DFT results

Sr5FeMo4O15 (space group P1) / r²SCAN+U / electron effective mass me* at 7° from c: 1.3 mₑ / me* (8° from [1−10]): 2.7 mₑ
Ca2Rh5AgSi2 (space group P4/mbm) / DFT (r2SCAN) / Bader partial charge averaged over Ca sites: 1.35 e / Bader partial charge averaged over Rh sites: -0.87 e / Bader partial charge averaged over Ag sites: -0.16 e / Bader partial charge averaged over Si sites: 0.90 e
La2Pt4Al5 (space group Fmmm) / DFT (r2SCAN) / stiffness coefficient c44: 62.6 GPa / stiffness coefficient c55: 59.1 GPa / stiffness coefficient c66: 51.5 GPa
Ca3Bi2 (space group R-3c) / r²SCAN+rVV10 / computed lowest direct bandgap including spin-orbit interaction: 0.94 eV